compound  case  functional  remark  enthalpy at 298 K relative to the separated reactants [kJ/mol]
entrance-channel complex of the gas-phase oxygen transfer RuCl2(CO)2 + N2O → RuOCl2(CO)2 + N2  S = 0  PW6B95-D3(BJ)//ωB97X-D3(BJ)  not checked against measurements  -41.8